First-principles data

Compound  Space group  Functional  Calculated band gap [eV]
WSeTe  R3m  r2SCAN+rVV10  1.0